r2SCAN on r2SCAN+rVV10 geometries predicts that a surface Si atom (bonded to 3 Ge, and to Mg of the adsorbate; 0.1 Å above the adsorbate-free surface's top heavy atom) beside the adsorbed product of the step Si-H* + MgCp2 → Si-Mg(C5H5)* + CpH on Si0.5Ge0.5(100)-(2×1), with one H on each dimer atom (coverage 0.82 per nm²) (remark: one random arrangement of the alloy; the product may have lower forms) has a ground-state q_Bader(Si) of -0.23 e and a Bader charge of Si with the core hole (hole charge included) of -0.89 e.
r2SCAN on r2SCAN+rVV10 geometries gives a Si atom (in C4H11NSi; bonded to H and N, and to O and Ir of the surface) of reacted SiH3(NEt2) (split into C4H11NSi (on Ir and O), OH (with O from the slab, with no bond to the surface) and H (on Ir)) on (2×2)-O_fcc/Ir(111) at θ_O = 0.25 (surface coverage 0.98 nm⁻²) (remark: other products may be lower) a ground-state q_Bader(Si) of 2.65 e, a Bader charge of Si with the core hole (hole charge included) of 1.85 e and an increase in the adsorbate's Bader electron population with the core hole (an overestimate of the charge transfer) of 1.35.
r2SCAN on r2SCAN+rVV10 geometries predicts that a surface Si atom (bonded to H and 2 Si, and to O of the adsorbate; 0.1 Å above the adsorbate-free surface's top heavy atom) beside intact adsorbed OH on Si(100)-(2×1) with the dangling bond of every dimer atom saturated by one H (surface coverage 0.85 nm⁻²) (remark: a bond of the surface opens) has a ground-state q_Bader(Si) of 1.43 e and a Bader charge of Si with the core hole (hole charge included) of 0.45 e.
r2SCAN on r2SCAN+rVV10 geometries predicts that a Si atom (in C4H12NO3Si; bonded to H, O and N, and to O of the surface) of the adsorbed product of the step O-SiH2(NHtBu)* + O3 → O-SiH(NHtBu)(OOOH)* (earlier: SiH2(NHtBu)2 binds at O-H and loses NHtBu as tBuNH2) on silanol-terminated SiO2 (α-cristobalite, (101) face) with 4.9 single ≡Si–OH sites per nm² (surface coverage 0.61 nm⁻²) (remark: the product may have lower forms) has a ground-state q_Bader(Si) of 3.02 e, a Bader charge of Si with the core hole (hole charge included) of 2.90 e and an increase in the adsorbate's Bader electron population with the core hole (an overestimate of the charge transfer) of 0.23.